DFT results

Calculations on ZrWO4 in Pc with DFT (PBE) (remark: doubtful: the cell and its end members may not have kept one structure) yield an energy of mixing from ZrO2 and WO2 in the P21/c structure of 51.64 meV/atom.